Computed values

bare CoSi2(111), ending in a Si-Co-Si trilayer, surface Co atom (bonded to 7 Si, and to Si of the adsorbate; 0.5 Å below the adsorbate-free surface's top heavy atom) beside reacted SiH4 (split into SiH3 (on Co) and H (on Co and Si)), coverage 0.91 per nm²
functional: PBEsol ΔSCF on r²SCAN+rVV10 geometries
remark: its lab check passed, but had no case like this; other products may be lower
Co 2p3/2 binding energy shift relative to the substrate peak: -0.03 eV

bare (0001)-oriented cobalt surface, surface Co atom (bonded to 9 Co, and to 2 F of the adsorbate; 0.2 Å above the adsorbate-free surface's top heavy atom) beside reacted NF3 (split into N (on Co) and 3 × F (on Co)), surface coverage 1.19 nm⁻²
functional: RPBE ΔSCF on r²SCAN+rVV10 geometries
remark: its lab check passed, but had no case like this; other products may be lower; about the mean of a spin-split line
Co 2p3/2 binding energy shift relative to the substrate peak: -0.29 eV

pristine RuAl(110), Co atom (in C2CoNO3; bonded to 2 C and N, and to 2 Al of the surface) of reacted Co(CO)3(NO) (split into C2CoNO3 (on Al and Ru) and CO (on Ru)), surface coverage 1.00 nm⁻²
functional: r²SCAN ΔSCF on r²SCAN+rVV10 geometries
remark: not checked against measurements; other products may be lower; less sure for a transition metal in a compound
vacuum-referenced Co 2p3/2 BE shift (WF of the adsorbate-free surface added) from Co coordinated to N and 3 C in Co(CO)3(NO) vapor: -4.32 eV
initial-state part of the Co 2p3/2 shift (relative to Co bonded to N and 3 C in gaseous Co(CO)3(NO), after adding the adsorbate-free surface's work function): -1.55 eV
final-state (screening) part of the Co 2p3/2 shift (relative to Co bonded to N and 3 C in gaseous Co(CO)3(NO), after adding the adsorbate-free surface's work function): -2.77 eV